DFT results

Task: estimate the r2SCAN meta-GGA result for Y3Ni6Ga2 (Im-3m, cubic).
Answer: SC transition temperature (mu star = 0.10) 0.72 K and SC transition temperature (mu star = 0.16) 0.00 K

Q: What does r2SCAN meta-GGA give for NiAs-type ScTe (P63/mmc)?
A: The SC transition temperature (mu star = 0.10) is 0.20 K and the SC transition temperature (mu star = 0.16) is 0.00 K.

Q: What does r2SCAN meta-GGA give for Y3NiAl3Ge2 (P-62m, hexagonal)?
A: The SC transition temperature (mu star = 0.10) is 0.93 K and the SC transition temperature (mu star = 0.16) is 0.13 K.

Q: What does r2SCAN meta-GGA give for YPtAs (P63/mmc, hexagonal)?
A: The SC transition temperature (mu star = 0.10) is 0.00 K and the SC transition temperature (mu star = 0.16) is 0.00 K.

Task: estimate the r2SCAN meta-GGA result for CaRh2Ge2 (I4/mmm, tetragonal).
Answer: SC transition temperature (mu star = 0.10) 0.00 K and SC transition temperature (mu star = 0.16) 0.00 K

Q: What does PBEsol + spin-orbit coupling give for HfPtAl (P-62m, hexagonal)?
A: The SC transition temperature (mu star = 0.10) is 2.7 K and the SC transition temperature (mu star = 0.16) is 1.3 K.

Task: estimate the r2SCAN meta-GGA result for CaGe (Cmcm, orthorhombic).
Answer: SC transition temperature (mu star = 0.10) 0.00 K and SC transition temperature (mu star = 0.16) 0.00 K

Task: estimate the r2SCAN meta-GGA result for BaPdAs (P-6m2, hexagonal).
Answer: SC transition temperature (mu star = 0.10) 1.3 K and SC transition temperature (mu star = 0.16) 0.37 K

Q: What does r2SCAN meta-GGA give for LaIr3B2 (P6/mmm, hexagonal)?
A: The SC transition temperature (mu star = 0.10) is 5.0 K and the SC transition temperature (mu star = 0.16) is 3.2 K.

Q: What does r2SCAN meta-GGA give for Ag4Zn5 (I4/mmm, tetragonal)?
A: The SC transition temperature (mu star = 0.10) is 0.45 K and the SC transition temperature (mu star = 0.16) is 0.00 K.

Task: estimate the r2SCAN meta-GGA result for Ba2PdPtIn4 (Amm2, orthorhombic).
Answer: SC transition temperature (mu star = 0.10) 0.19 K and SC transition temperature (mu star = 0.16) 0.00 K

Task: estimate the r2SCAN meta-GGA result for Sn4P3 (R-3m, rhombohedral).
Answer: SC transition temperature (mu star = 0.10) 1.1 K and SC transition temperature (mu star = 0.16) 0.22 K